DFT results

Compound, Space group, Theory, Elastic shear modulus [GPa], Elastic modulus [GPa]
ClCrS, "Pmmn, No. 59", r²SCAN+rVV10, 29, 69